Simulation summary

At the DFT-r2SCAN level, the (100) surface of Sn2ZnO3 (space group C2/m) (8.9 Å film) shows a calculated band-gap energy of 2.20 eV.

At the SCAN level, a neutral Va_N center in InAl3N4 (space group P-43m) (simulation box of 32 atoms) shows a total spin moment per cell of 0.967 μ_B and a maximum spin magnetic moment on a single atom of 0.059 μ_B.

According to DFT-r2SCAN, a neutral Va_Te center (next to 3 Al) in a sheet of Al3Ga2InTe6 (simulation box of 36 atoms) (remark: doubtful) has an ionization energy of 5.14 eV.

At the WC level, a Hf_Ta center (site 1 of 2) in NbTaC (space group P2/m) (1/8 substitution) shows a D(E) averaged from about 0.4 eV below to about 0.4 eV above EF of 0.422 states/eV per atom.

According to DFT-PBE, tetragonal rutile tin dioxide(100) (thickness t = 4.8 Å) has a mean NN distance of 2.026 Å, a distance between the top and bottom atomic planes of the slab of 4.510 Å and a minimum interatomic distance of 2.019 Å.

At the DFT (LDA) level, a sheet of ThTe2I2 (space group C2/m) (1L) shows a conduction band minimum below the vacuum level of 4.27 eV.

According to DFT-r2SCAN, chromium(001) (space group Im-3m) (thickness t = 7.0 Å) (remark: doubtful) has a net spin moment of 0.83 μB/atom.

At the MACE-MPA-0 (machine-learned potential) level, ScNbO4 (space group Cmc21) shows a highest Gamma-point phonon wavenumber of the calculated cell of 928.5 1/cm.